| Compound | Symmetry | Method | Remark | Result |
|---|---|---|---|---|
| V4Ni15Cu | P4/mmm, #123 | r2SCAN | - | states at the Fermi level 0.64 per eV per atom |
| Y4SbAs2P | P2/m | r2SCAN+rVV10 | - | mean Bader charge (Y) 1.81 e; mean Bader charge (Sb) -1.68 e; mean Bader charge (As) -1.82 e; mean Bader charge (P) -1.89 e |
| Ra2AmS6 | P4_2/nmc, #137 | r2SCAN+rVV10 | - | energy above hull 17 meV/atom; cohesive energy 4.35 eV/atom; density 6.04 g/cm³; formation energy with spin-orbit coupling -1.659 eV/atom |
| Tl2CdCl2F2 | I4/mmm, #139 | r2SCAN | - | mean Bader charge (Tl) 0.80 e; mean Bader charge (Cd) 1.39 e; mean Bader charge (Cl) -0.69 e; mean Bader charge (F) -0.80 e |
| BaGe2F6 | C2/c, #15 | r2SCAN | - | electron mass (at 2° from the normal to the ab plane) 1.9 m_e; electron mass (along b) 4.6 m_e; electron mass (at 2° from a) 5.2 m_e |
| LaScIr2Ga2 | P-3m1, #164 | r2SCAN | - | unscreened plasma energy of free electrons 4.52 eV; least unscreened plasma energy over polarisations 3.72 eV; lowest plasmon 13.37 eV; plasmonic quality −ε1/ε2 at 633 nm 0.08; sunlight absorbed by an opaque piece 40 %; daylight through a 10 nm film 23 % |
| Rb3Nd2TbTe6 | C2/m, #12 | r2SCAN+rVV10 shifted to the HSE06 gap | 4f levels left out | computed onset above band gap 0.79 eV; onset of direct absorption at 10 per μm 2.81 eV; direct absorption at 589 nm 0.00 per μm; efficiency of an ideal solar cell 0.5 μm thick by direct absorption 6.0 % |
| Cu8Au2Si | C2/m | r2SCAN | - | electrons per atom (filled shells, Cu 3d) 9.8; band centre from the Fermi level (filled shells, Cu 3d) -3.09 eV; electrons per atom (filled shells, Au 5d) 9.7; band centre from the Fermi level (filled shells, Au 5d) -5.05 eV; electrons per atom (filled shells, Si 3p) 3.4; band centre from the Fermi level (filled shells, Si 3p) -4.48 eV |
| Sc3Zr3RuTe2 | P-62m, #189 | r2SCAN | - | absorption of a small sphere in water (400 to 700 nm) 16 μm²/μm³; absorption of a small sphere in water (700 to 1350 nm) 5.8 μm²/μm³ |
| La2RhAuZn | P2_1/m, #11 | r2SCAN | - | resistivity times mean free path along worst axis 34.2 ×10⁻¹⁶ Ω m² |
| La6PtSn2 | P-62m, #189 | r2SCAN | - | elastic constant (C11) 73.2 GPa; elastic constant (C12) 36.8 GPa; elastic constant (C13) 37.0 GPa; elastic constant (C33) 69.3 GPa; elastic constant (C44) 23.3 GPa |
| Cs3CoF5 | I4/mcm | HSE06 | - | computed band gap 5.15 eV |